v2-sregTM gives GeNaP [P63mc] an electron effective mass of 0.28 m_e. DFT-r2SCAN gives AuScTe2 [R-3m] an electron effective mass of 0.27 m_e. r²SCAN+D3(BJ)-ATM gives Ca2In2S5 [P-3m1] an electron effective mass of 0.23 m_e. AK13 gives AsRbTe2 [R3m] an electron effective mass of 0.23 m_e.